- Pt3TeSe4S (Cm): HSE06+D3(BJ) (remark: doubtful: it includes the strain energy of another functional's geometry) energy of mixing from Pt3TeS5 and Pt3TeSe5 in the Cm structure 6.788 meV/atom